Si dangling bond (backed by two C and one N) with an added F near the nitrided SiO2/4H-SiC(11-20) interface, 0.7 Å into the 4H-SiC from interface 1 by r2SCAN (remark: one site in one model; shallow levels aren't counted; a lower structure may be missing) => charge state stable throughout the bandgap of 4H-SiC 0.00 e